DFT results

SrPd2Be2 in #139, wavelength: 633, thickness: 10 / DFT-PBEsol / minimum plasma frequency over polarization directions 3.90 eV / ω_p,mid/ω_p,max (principal values) 0.92 / reflectivity R(λ = 633 nm) 67 % / localized surface plasmon resonance quality factor −ε_1/ε_2 at 633 nm 0.70 / L* 82 / a* 0.00
orthorhombic praseodymium scandium oxide / DFT (LDA) / mass density 6.17 g cm⁻³ [experimental value: density 5.965 g/cm³ (perovskite, from unit-cell volume)]